r2SCAN molecular dynamics run on F-modified Al(110) (1.1 F nm⁻² added to the bare surface), recoil ejection of F from the surface, 0.90 nm² slab at 0 K, outermost F with 1 bond to substrate Al, launched at 6.581 eV along the outward normal, single run (remark: the fragment may still share charge with the slab where its flight was stopped) finished: magnetic moment within the F's atomic spheres (at 6.87 fs) = 0.00 μB, magnetic moment within the F's atomic spheres (at 14.92 fs) = 0.00 μB, magnetic moment within the F's atomic spheres (at 22.86 fs) = 0.00 μB, magnetic moment within the F's atomic spheres (at 34.17 fs) = 0.00 μB, magnetic moment within the F's atomic spheres (at 47.46 fs) = 0.29 μB, magnetic moment within the F's atomic spheres (at 59.46 fs) = 0.40 μB